Calculated properties

| Crystal | Symmetry | System | Method | Remark | Result |
|---|---|---|---|---|---|
| Rb2GeCl4 | C2/m, monoclinic | - | PET-OMat-S (machine-learned potential) | - | bulk modulus K 16 GPa |
| In5SbAs4 | I4/mmm, tetragonal | - | DFT (PBEsol) | - | average volume per atom 23.6 Å3/atom |
| K3LuH2F4 | C2/m, monoclinic | - | HSE06 hybrid DFT | - | average volume per atom 19.4 Å3/atom |
| La8IrRuZn6 | Cmmm, orthorhombic | at 2 GPa | r2SCAN meta-GGA | - | density of states N(E) averaged over approximately EF ± 0.4 eV 0.698 states/eV per atom |
| A15 V3Ir | - | +1.2% biaxial strain in the (110) plane | MACE-MPA-0 (machine-learned potential) | - | E_strained − E_unstrained 4.334 meV/atom; direction-averaged in-plane stress σip (positive for tension) 4.208 GPa |
| In2SnGeGa2S6 | Amm2 | - | rMS-RPBEl | doubtful: it includes the strain energy of another functional's geometry | ΔEf -0.19 eV/atom |
| CaCoNi2Ga4 | R-3m, rhombohedral | +0.75% biaxial strain in the (10-10) plane | MACE-MPA-0 (machine-learned potential) | - | average volume per atom 16.1 Å3/atom |
| BaCuTeO6 | P312, trigonal | - | r2SCAN meta-GGA | - | average volume per atom 14.7 Å3/atom |